- wolframite-type MgMoO4 (space group P2/c), neutral Mg vacancy, Mg-rich: DFT-r2SCAN ΔEf 9.60 eV